DFT results

## AgAuBaMg in R3m, no. 160, (11-20) slab, 7.1 Å film
GGA-PBEsol results
vacuum work function: 3.15 eV

## Ba2CaAl2As4 in P-1
vdW-DF3-opt1 results
calculated largest spacing between adjacent energy levels near the Fermi level: 0.303 eV
calculated gap between the highest occupied and lowest unoccupied levels: 0.303 eV

## MoRu₂Si₃Zr₃ in Amm2, no. 38, (010) slab, 5.9 Å film
GGA-PBEsol results
surface energy σ: 2.75 J/m2

## Al₂LiSc₂ in P4/mbm, no. 127
r²SCAN results
ΔHf: -0.27 eV atom⁻¹